Ca-Ag-In compound Ca$_3$Ag$_4$In$_2$ (space group C2/m) / SevenNet-l3i5 (machine-learned potential) (remark: without LO-TO splitting) / maximum zone-center phonon frequency (no LO-TO splitting) 172 cm^-1
ordered Ba$_{0.5}$Sr$_{0.5}$PtSn$_3$ (space group Amm2) / PBEsol / mean atomic volume 26.1 A^3/atom
Ta4ReTe10 (space group Cm) / rVV10 / mean atomic volume 27.7 A^3/atom
Al2 Au3 Ga1 Ti3 Zn3 (space group P$\bar{1}$), P$\bar{1}$ ordered phase, 67% dissimilar pairs / r2SCAN+SOC / density of states within about 0.4 eV of the Fermi energy 0.549 states/eV per atom
K1 Mg1 O4 P1 (space group P2$_1$/c) / SG4 / electron band mass 0.52 m0
Hf-Co-Ga compound Hf$_6$CoGa$_2$ (space group P$\bar{6}$2m), at 4 gigapascals / r2SCAN / density of states within about 0.2 eV of the Fermi energy 0.987 states/eV per atom
Ba-Zn-Pb compound Ba$_2$Zn$_2$Pb (space group C2/c) / r2SCAN / θ$_D$^el 147.2 K
Zr2TiWSi4 (space group Pm), +2.25% biaxial strain in the (001) plane / PBEsol / mean atomic volume 16.1 A^3/atom
TaReGe (space group P-62m) / PBEsol / formation enthalpy -0.21 eV/atom
Fe$_2$NiB$_2$ (iron nickel boride) (space group P4/mbm) / LDA / theoretical band-gap energy 0.00 eV
MgHg2S2Se (space group I4mm) / r2SCAN / crystallographic density D$_x$ 7.355 g/cm^3 / ⟨d$_{NN}$⟩ 2.675 angstrom / unit-cell parameter a 3.846 angstrom / unit cell dimension c 17.36 angstrom / avg. NN distance at the Hg site (6 neighbors) 2.800 angstrom
In6 S2 Se3 (space group R$\bar{3}$m) / BEEF-vdW (remark: doubtful: it includes the strain energy of another functional's geometry) / formation enthalpy -0.43 eV/atom
F6 Ge1 Sr1 (space group R$\bar{3}$) / LDA (remark: doubtful: it relaxed to a cell whose proportions differ from the given one's by over 8%) / formation enthalpy -3.43 eV/atom
Al2 S5 Se1 Zn3 (space group R3) / PBEsol / mean atomic volume 20.8 A^3/atom
Cd6 S2 Se1 Te3 (space group Cm), ε$_{biax}$ = +2% in the (001) plane / r2SCAN / harmonic mean of the directional hole effective masses 0.254 m0 / E$_{strain}$ 3.772 meV per atom / average in-plane normal stress (+ tensile, − compressive) 1.051 GPa
ZnIn2Se4 (space group P-42m) / PBEsol+D3(BJ) / formation enthalpy -0.51 eV/atom